Within DFT-r2SCAN, Sc4MgCu3 (Im-3m) is found to have a bulk elastic modulus of 81 GPa.
Within DFT-r2SCAN, K3Cu3W2S7 (P2_1, no. 4) is found to have a bulk elastic modulus of 20 GPa.
Within DFT-r2SCAN, Li7Ag2Ta15O44 (R3, no. 146) is found to have a bulk elastic modulus of 164 GPa.
Within DFT-r2SCAN, Sc2(NH2)F5 (C2, no. 5) is found to have a bulk elastic modulus of 26 GPa.